{"formula": "α-cristobalite SiO2(101) with 4.9 single silanols per nm²", "case": "band of the symmetric Al-O stretch of OH bonded to Al (mixed with the Al-O stretch of O bonded to Al and Si; bend of OH bonded to Al; one mode per cell) at the reacting site before the step Al-O-H* + Hf(NMe2)4 → Al-O-Hf(NMe2)3* + HNMe2 (earlier: AlMe3 monomer binds at O-H and loses Me as CH4, then H2O replaces the grafted group's Me with OH, releasing CH4 (twice)), 1.6 nm² cell", "xc": "rev-vdW-DF2", "remark": "such values missed their lab check in r2SCAN+rVV10; less sure, as it couples to atoms that were held", "harmonic frequency ω [cm^-1]": 771}
{"formula": "hydroxylated monoclinic HfO2(-111), with 2.3 terminal OH and 2.3 bridging OH per nm²", "case": "band of the Hf-F stretch of F bonded to Hf and W (mixed with the symmetric Hf-O stretch of OH bonded to two Hf; the higher in wavenumber of 2 such; 2 modes per cell) at the reacting site after the step O-H* + WF6 → O-WF5* + HF, 1.3 nm² cell", "xc": "DFT-PBEsol", "remark": "such values missed their lab check in r2SCAN+rVV10; other bonds also changed, which the equation doesn't show; the product may have lower forms; less sure, as it couples to atoms that were held", "ω_harm (intensity-weighted mean) [cm^-1]": 482}
{"formula": "pristine Mo(110)", "case": "band of the W-F stretch of F bonded to W (one mode per cell) at the reacting site before the step WF4* → WF3* + F* (earlier: WF6 dissociates at its bond to F, then the fragment gives F to the face), 1.1 nm² cell", "xc": "r2SCAN+rVV10", "remark": "such values missed their lab check in r2SCAN+rVV10", "harmonic frequency ω [cm^-1]": 661}
{"formula": "amorphous Si3N4 with 4.3 NH2 and 4.3 NH per nm²", "case": "band of the Si-N stretch of NH bonded to Hf and two Si (one mode per cell) at the reacting site after the step N-H* + Hf(NMe2)4 → N-Hf(NMe2)3* + HNMe2, 1.2 nm² cell", "xc": "r2SCAN+rVV10", "remark": "such values missed their lab check in r2SCAN+rVV10; one small patch, and a learned potential made the glass; the product may have lower forms", "harmonic frequency ω [cm^-1]": 788, "vibrational wavenumber in the harmonic approximation with hydrogen exchanged for deuterium [cm^-1]": 769}
{"formula": "bare hexagonal La2O3(0001)", "case": "band of the symmetric Si-C stretch of CH3 bonded to Si (one mode per cell) at the reacting site after the step SiMe3(NMe2) → SiMe3* + NMe2*, 1.2 nm² cell", "xc": "r2SCAN+rVV10", "remark": "such values missed their lab check in r2SCAN+rVV10; the product may have lower forms", "harmonic frequency ω [cm^-1]": 613, "vibrational wavenumber in the harmonic approximation with hydrogen exchanged for deuterium [cm^-1]": 547}
{"formula": "(2×1)-reconstructed Si(100) surface with each dimer atom capped by a single H", "case": "band of the bend of SiH bonded to three Si (6 modes per cell) at the reacting site before the step Si-H* + CoCp2 → Si-C5H5* + CoH(C5H5), 1.2 nm² cell", "xc": "rev-vdW-DF2", "ω_harm (intensity-weighted mean) [cm^-1]": 591}
{"formula": "pristine Ir(111)", "case": "band of the skeletal bend at C bonded to three C and Ru (the higher in wavenumber of 2 such; 2 modes per cell) at the reacting site after the step Ru(EtCp)2 → C14H17Ru* + H* (Ru(EtCp)2 dissociates at a C-H bond of an ethyl's CH3), 1.0 nm² cell", "xc": "r2SCAN+rVV10", "remark": "such values missed their lab check in r2SCAN+rVV10; the product may have lower forms", "ω_harm (intensity-weighted mean) [cm^-1]": 675}
{"formula": "Ru(0001) with a (2×2) O adlayer at quarter-monolayer coverage in hcp hollows", "case": "gain peak (mostly the antisymmetric N-C stretch of CH3 bonded to N) in the infrared difference spectrum (after less before, reacting groups only, field normal to the surface, 20 cm-1 line width) of the step Ti(NMe2)4 → Ti(NMe2)3* + NMe2*, 1.0 nm² cell", "xc": "r2SCAN+rVV10", "remark": "such values missed their lab check in r2SCAN+rVV10; the product may have lower forms", "harmonic frequency ω [cm^-1]": 1162}
{"formula": "GaN(10-10) with NH2 and H coadsorbed one per site on all first-layer Ga and N atoms respectively", "case": "band of the rock of NH2 bonded to Ga (2 modes per cell) at the reacting site before the step N-H* + SiMe3(NMe2) → N-SiMe3* + HNMe2, 1.0 nm² cell", "xc": "rev-vdW-DF2", "ω_harm (intensity-weighted mean) [cm^-1]": 844}
{"formula": "diamond-cubic Ge", "case": "N on a lattice site next to Si on a lattice site, at the measured lattice, charge -1, Cs symmetry, local vibrational mode: the highest of 5, shared by the defect's N and Si", "xc": "DFT-r2SCAN", "harmonic frequency ω [cm^-1]": 701, "vibrational wavenumber in the harmonic approximation using a cell with 64 sites and a single k point [cm^-1]": 714, "harmonic vibrational frequency with silicon-30 substituted for the defect's silicon-28 atom [cm^-1]": 695, "harmonic frequency ω with nitrogen-15 substituted for the defect's nitrogen-14 atom [cm^-1]": 683}
{"formula": "hydroxylated α-Al2O3(0001) surface with 15.3 bridging OH groups per nm²", "case": "band of the O-H stretch of hydrogen-bonded OH bonded to two Al (one mode per cell) at the reacting site after the step O-H* + HfCl4 → O-HfCl3* + HCl, 1.4 nm² cell", "xc": "r2SCAN+rVV10", "remark": "such values missed their lab check in r2SCAN+rVV10; the product may have lower forms", "harmonic frequency ω [cm^-1]": 3708, "vibrational wavenumber in the harmonic approximation with hydrogen exchanged for deuterium [cm^-1]": 2701}
{"formula": "3C-SiC", "sg": "F-43m", "case": "C self-interstitial, 3C polytype, charge +2, D2d symmetry, local vibrational mode: the 2nd highest of 2, an asymmetric Si-C-Si stretch, degenerate, in a phonon gap", "xc": "HSE06 at r2SCAN's lattice", "remark": "its lab check passed, but had no case like this", "harmonic frequency ω [cm^-1]": 700}